Simulation summary

r2SCAN meta-GGA run on BaPtAl₃ in No. 107 finished: incompressibility = 74 GPa